Calculated properties

| crystal | symmetry | method | result |
|---|---|---|---|
| Fe6B2P | Immm | DFT-r2SCAN | Bader volume averaged over Fe sites 9.9 Å3; Bader volume averaged over B sites 7.9 Å3; Bader volume averaged over P sites 13.9 Å3 |
| ScRh3Sb2 | C2/m | DFT-r2SCAN | DOS at the Fermi level (SOC included) 0.46 per eV per atom |